DFT results

We ran PBE on trigonal ordered Si$_{0.5}$Ge$_{0.25}$Sn$_{0.25}$ (space group No. 156) (+2.25% uniaxial strain along [11-20]) and found that its mean atomic volume is 25.3 Å3/atom.